hexagonal WBe71 (P-62m, No. 189) by r²SCAN -> formation energy from the elements 0.04 eV/atom
trigonal YAl2Si2 (P-3m1, No. 164) by r²SCAN -> formation energy from the elements -0.41 eV/atom
rhombohedral LuYTe3 (R-3, No. 148) by r2SCAN+rVV10 -> formation energy from the elements -1.60 eV/atom
tetragonal Ca3Sn4Se7 (I4/mmm, No. 139) by r2SCAN+rVV10 -> formation energy from the elements -1.24 eV/atom
trigonal PbAsO3Cl (P-3, No. 147) by HSE06+D3 -> formation energy from the elements -1.30 eV/atom
orthorhombic Ac2RuIn (Pmmn, No. 59) by r2SCAN+rVV10 -> formation energy from the elements -0.32 eV/atom
RuPtP (Pnma) by r²SCAN -> formation energy from the elements -0.57 eV/atom
monoclinic Fe2SbTe3 (Pm, No. 6) by r²SCAN -> formation energy from the elements -0.03 eV/atom
orthorhombic Th2Ru2Al (Immm, No. 71) by r²SCAN -> formation energy from the elements -0.56 eV/atom
CaYPtGe (Amm2) by r²SCAN -> formation energy from the elements -0.97 eV/atom
cubic Lu2MgS4 (Fd-3m, No. 227) by r²SCAN -> formation energy from the elements -2.15 eV/atom
Rb2CdF4 (I4/mmm) by rev-vdW-DF2 -> formation energy from the elements -2.62 eV/atom
SrRh2Ge2 (I4/mmm) by GGA-PBE -> formation energy from the elements -0.78 eV/atom
TiSe2 (P-3m1) by GGA-PBE -> formation energy from the elements -1.12 eV/atom
gudmundite (FeSbS) by r2SCAN+rVV10 -> formation energy from the elements -0.29 eV/atom
trigonal LiYCu2P2 (P-3m1, No. 164) by r²SCAN -> formation energy from the elements -0.91 eV/atom
rhombohedral Rb2Ba5Au10Sn2 (R-3m, No. 166), no spin by GGA-PBE -> formation energy from the elements -0.64 eV/atom
monoclinic Ca2(O2)Cl2 (C2/m, No. 12) by r2SCAN+rVV10 -> formation energy from the elements -2.47 eV/atom
CsCl-type RhZn by r²SCAN -> formation energy from the elements -0.44 eV/atom
trigonal CsCu3Au6 (P-31m, No. 162) by GGA-PBE -> formation energy from the elements -0.04 eV/atom
cubic YZrRh2 (Pm-3m, No. 221) by r2SCAN+rVV10 -> formation energy from the elements -0.83 eV/atom
cubic Co2HfGa (Fm-3m, No. 225) by r²SCAN -> formation energy from the elements -0.46 eV/atom
Al23O27N5 (R3m) by r²SCAN -> formation energy from the elements -2.95 eV/atom
Hf5Ge3Si (P63/mcm) by BEEF-vdW -> formation energy from the elements -0.66 eV/atom